DFT results

crystal & space group & system & theory & remark & result \\
\hline
Ca-doped m-HfO2 (P21/c), 6.25 cat% Ca, with 3.12% compensating O vacancies & - & coherent with the (111) plane of the polar phase at +2% biaxial strain, in its own most stable orientation, one SQS supercell (Hf30Ca2O62) & LDA & not checked against measurements & orientationally averaged static dielectric constant, clamped cell 17.8; static permittivity normal to the film at fixed strain, with its long axis at about 55° to the film's normal, its twofold axis at about 55° to the film's normal and the normal within its obtuse angle 18.1; one third of the trace of the optical dielectric tensor 4.99; lowest principal static κ at fixed strain 15.3; intermediate principal static dielectric constant at constant strain 18.6; maximum principal value of the clamped static dielectric tensor (constant strain) 19.7 \\
Al(CH3CH(CH2)CH3)F2(ads) on gamma-TiAl(110) (Al-terminated) & - & - & detailed balance with unit sticking on RPBE//rev-vdW-DF2 & the same calculation in rev-vdW-DF2 missed its lab check on binding energies & log10 of the rate constant for desorption in s⁻¹ at 200 °C 6.3; log10 of the rate constant for desorption in s⁻¹ at 300 °C 8.3; log10 of the rate constant for desorption in s⁻¹ at 400 °C 9.7 \\
Y,F-codoped polar orthorhombic ZrO2 (Pca2₁) with Y on 6.25% of cation sites and F on 3.12% of anion sites & - & zero external stress, one special quasi-random Zr30Y2O62F2 cell, domain-wall-free switching with interchange of the spacer and polar layers & PBEsol & the same calculation in r2SCAN+rVV10 missed its lab check; real films switch at far lower fields & intrinsic Ec from the steepest slope of the path (forward) 10.0 MV/cm; intrinsic coercive field for backward switching, from the steepest slope of the energy path 6.4 MV/cm \\
HfSiO4 & I41/amd & P on Si's site, charge 0, spin 1/2, about C2 symmetry & PBEsol on HSE06 geometries & this charge is never the stable one & net spin magnetization summed over all Hf sites 0.07 electrons; net spin magnetization summed over all O sites 0.48 electrons; net spin magnetization summed over all P sites 0.44 electrons; net spin magnetization summed over all Si sites 0.01 electrons \\
bcc Nb & - & point defect Ti_{Nb} & RPBE & the same calculation in PBEsol missed its lab check & isotropic elastic dipole (positive for lattice expansion) -0.9 eV \\
aqueous cleavage of the Si-N bond of Si(NH2)3-N(SiH3)2 (a cluster model of silicon nitride) by HO2⁻ (keeping its O-O bond) & - & with 3 extra explicit water molecules and 1 M etchant, via an associative route & ωB97M-V/SMD//B3LYP-D4 & this method missed its lab check & electronic energy of the entrance-channel complex relative to the separated-reactant asymptote -42.1 kJ/mol; electronic energy of transition state 1 (silicon–oxygen bond formation) referenced to the infinitely separated reactants -22.6 kJ/mol; electronic energy change on forming the intermediate adduct from the isolated reactants -43.9 kJ/mol; E_elec(TS2, Si–N breaking and H transfer) − E_elec(separated reactants) -0.7 kJ/mol; ΔEel(separated reactants → product complex) -87.9 kJ/mol \\
β-Si3N4(0001) with surface group densities of 6.0 nm⁻² (OH) and 6.0 nm⁻² (NH) & - & (cyclopentadienyl)trimethoxohafnium adsorbed, 10 Pa gas pressure, 1.50 nm² cell & transition-state theory on r²SCAN+rVV10 & not checked against measurements; the slab has a lower form & log10(θ) at adsorption-desorption equilibrium for the intact molecule, 250 °C, reactions ignored -6.2 \\
bare Si(100), with buckled dimers (p(2×2)) versus amorphous Si2N2O with 1.7 NH2, 3.4 OH and 3.4 NH per nm² & - & initial uptake of Si2H6 with no inhibitor, precursor at 10 Pa & transition-state theory on HSE06-D3(BJ)//r²SCAN+rVV10 (no better than guessing on published processes) & r2SCAN+rVV10 missed its lab check on sticking probabilities; first steps on ideal surfaces, not a film's selectivity; one patch of a glass that a learned potential made; the slab has a lower form; this approach missed its lab check on selectivity & log10[r_uptake(bare Si)/r_uptake(Si2N2O)] at 400 °C 9.6 \\
cubic BAs & - & point defect F_{As}, chemical potentials referenced to the elemental phases & HSE06 & not checked against measurements & formation energy with the Fermi level at midgap 1.89 eV; lowest-formation-energy charge state at midgap 0.00 e; formation energy at the VBM for charge state +1 1.27 eV; formation energy at the VBM for charge state 0 1.89 eV; formation energy at the VBM for charge state -1 3.11 eV \\
substitutional Cl at the O site in amorphous InGaZnO4 quenched at 270 K/ps & - & charge -1, as a chloride ion, with two electrons trapped near it, with Cl bonded to Ga at 2.56 Å, In at 2.65 Å, Ga at 2.67 Å, In at 2.86 Å & r2SCAN & a learned potential made the glass & highest harmonic wavenumber of the defect with the host atoms frozen 254 cm-1; net atomic charge of that Cl from Bader analysis -0.68 e \\
Cu2O(100) with 5.6 bridging OH per 100 Å² (model for the native oxide on copper) & - & MoCl5 adsorbed on a full inhibitor layer of acetic acid (bound by AcOH + OH* → C2H3O2* + H2O; 5.6 per nm²), lateral cell area: 1.43 nm² & r²SCAN+rVV10 & not checked against measurements; its electronic state is in doubt & molecular ΔE_ads (negative for binding) -0.95 eV \\
elementary step SiH4* → SiH3* + H* on the Ni-terminated (100) surface of δ-Ni2Si (axes b < a < c) & - & - & RPBE//rev-vdW-DF2 & not checked against measurements & ΔrE for separately adsorbed species -0.38 eV \\
gas-phase abstraction Co(acac)2 + H → Co(CH3C(O)CHC(CH2)O)(acac) + H2 & - & acac: acetylacetonate & ωB97X-D3(BJ) & - & distance between the C and H atoms of the reacting bond in the first reactant 1.10 angstrom; Mayer bond order (MBO) of the reactive C–H bond in the first reactant 0.95; net charge on the Co atom in reactant 1 by Hirshfeld partitioning 0.43 e; first-reactant Hirshfeld net charge on the reacting C -0.12 e \\
SiH3CHSiH3 + H⁺ + 2e⁻ channel in the electron ionization of gas-phase CH2(SiH3)2 & - & parent molecule: 1,3-disilapropane & CCSD(T)//ωB97X-D3(BJ) & not checked against measurements & thermochemical threshold at 0 K 17.80 eV \\
α-cristobalite SiO2(101) surface with 4.9 single silanol groups per nm² & - & C atom (in C7H20HfN3; bonded to 2 H, N and C; one of 2 alike) of the adsorbed product of the step O-Hf(NEtMe)3* + MeNH2 → O-Hf(NHMe)(NEtMe)2* + HNEtMe (earlier: Hf(NEtMe)4 binds at O-H and loses NEtMe as HNEtMe), surface concentration Γ = 0.61 nm⁻² & HSE06 ΔSCF on r²SCAN+rVV10 geometries & not checked against measurements; the product may have lower forms & C 1s binding energy shift relative to C bonded to 2 H, N and C in gas-phase Hf(NEtMe)4 -0.19 eV \\
uncovered (111) face of iridium & - & Cl atom (in ClMoO2; bonded to Mo) of the adsorbed product of the step MoO2Cl2 → MoO2Cl* + Cl*, surface concentration Γ = 0.98 nm⁻² & PBEsol ΔSCF on r²SCAN+rVV10 geometries & not checked against measurements; the product may have lower forms & Cl 2p3/2 XPS chemical shift referenced to Cl bonded to Mo in the free MoO2Cl2 molecule after addition of the adsorbate-free surface's work function -2.44 eV \\
rutile TiO2 & - & (100) film at +1% biaxial strain, space group Pnnm, the ideal rutile cell's axes & LDA & the same calculation in PBEsol on the r2SCAN+rVV10 structure missed its lab check & electronic contribution to the permittivity along a 7.43; high-frequency dielectric constant along b 7.60; clamped-ion dielectric constant in the c direction 8.92 \\
cassiterite (SnO2) & - & point defect Nb_{Sn}, defect charge +1, conc. 1E20 cm-3, w/o free-carrier scattering, directional avg. & HSE06 (partly with r²SCAN force constants) + T-matrix and Boltzmann transport & the same calculation in r2SCAN missed its lab check on dopants that give free carriers; the change in the bonds probably reaches beyond the atoms calculated & lattice thermal conductivity κL at 300 K in the mass-only approximation for defect scattering 46.7 W/(m K) \\
exchange equilibrium [PtCl4(OH)2]^2- + Cl^- + H^+ <=> [PtCl5(OH)]^2- + H2O in aqueous medium & - & - & ωB97M-V/C-PCM//B3LYP-D4 with no outer waters and a literature proton hydration energy & not checked against measurements, and ωB97M-V/SMD's mean absolute error on binding constants is 8.1 log units & logarithm of the equilibrium constant (log_10 K) at 25 °C 8.9 \\
TiN(111), with a full layer of O in the places of the next N, and H on one O in three & - & bis(dimethylamino)dimethylsilane adsorbed, 0.93 nm² cell & transition-state theory on rev-vdW-DF2//r²SCAN+rVV10 & not checked against measurements & Ea(molecular desorption, 250 °C) in the Arrhenius rate law 1.02 eV; log10(k_des/s⁻¹) for molecular desorption at 150 °C 6.7; log10(k_des/s⁻¹) for molecular desorption at 250 °C 9.0; log10(k_des/s⁻¹) for molecular desorption at 350 °C 10.6; log10(k_des/s⁻¹) for molecular desorption at 450 °C 11.7 \\
Ce-doped rutile TiO2 (4 Ce replacing Ti in 8 formula units) & - & one quasi-random supercell, fully relaxed lattice, P1 symmetry, parent rutile axes a ≤ b & PBEsol on r²SCAN+rVV10 geometries & not checked against measurements; the rutile cell is partly reconstructed & mean Ti Born charge Z* parallel to a 5.26 e; average Ti Born charge Z* parallel to b 5.07 e; mean titanium Born dynamical charge along c 6.19 e; mean Ce Born charge Z* parallel to a 5.27 e; average Ce Born charge Z* parallel to b 5.78 e; mean cerium Born dynamical charge along c 6.67 e \\
amorphous Ga-Zn oxide (Ga:Zn = 1:1) & - & O atom (of a hydroxyl; neighbours Ga at 1.93 Å (which has 5 O), Zn at 2.05 Å (5 O); H at 0.988 Å; 0.99 Å from the defect) at interstitial H (charge -1; as a hydroxyl; nearest metals Ga at 2.4 Å, Ga at 2.5 Å, Zn at 2.5 Å, Ga at 2.7 Å and Ga at 2.9 Å) & r²SCAN ΔSCF & a learned potential made the glass; metals trap two of the electrons, and in HSE06 such forms are almost never as stable as charge +1; includes a lasting rearrangement of the glass; without the cell's charged background, about 0.2 eV higher per unit of positive charge & core-electron binding energy shift ΔCEBE of O 1s from the O mean in the defect-free film 0.99 eV \\
AlMo3 & Pm-3n & site-exchange disorder, LRO parameter 0.50, ordered = 1, random = 0 & PBEsol & - & ρ 8.66 g cm⁻³; ΔV/V0 vs. the defect-free crystal with equal site count (uncertainty ≥ 0.5 percentage points) 2.1 % \\
hexagonal GaN & - & (O_{N}–V_{Ga}) defect complex, charge 0, spin 1, about Cs symmetry, nucleus: Ga with 4 N at 1.88 to 1.99 Å, 4.68 Å from the atom with the most spin & HSE06 & the ground state is unsure & ⁶⁹Ga quadrupole coupling constant -24.4 MHz; quadrupole asymmetry parameter 0.09; net spin within the atom's Voronoi cell 0.001 electrons; site-projected net spin of s character (PAW sphere) -0.001 electrons; Nd↑ − Nd↓ in the atom's PAW sphere 0.002 electrons \\